Sc4Pb2CN2 (space group P-3m1) was studied in r2SCAN meta-GGA (remark: the magnetic order is undecided), where its maximum local moment m_max equals 0.07 μ_B, its net magnetization equals 0.05 T and its unsigned degree of spin polarisation at E_F equals 25 %. Co2RhPt2 (space group I4/mmm) was studied in r2SCAN meta-GGA, where its maximum local moment m_max equals 2.28 μ_B, its net magnetization equals 1.03 T, its unsigned degree of spin polarisation at E_F equals 52 % and its energy gain of the FM state over the most stable alternative spin configuration equals 25.4 meV per magnetic atom. Ca2Sc3Ge3 (space group P63/mcm) was studied in r2SCAN meta-GGA (remark: the magnetic order is undecided), where its maximum local moment m_max equals 0.12 μ_B, its net magnetization equals 0.06 T and its unsigned degree of spin polarisation at E_F equals 44 %. AlGe3V8O16 (space group P-4m2) was studied in r2SCAN meta-GGA, where its maximum local moment m_max equals 2.00 μ_B, its net magnetization equals 0.00 T, its unsigned degree of spin polarisation at E_F equals 0.00 % and its energy gain of the FM state over the most stable alternative spin configuration equals -301 meV per magnetic atom.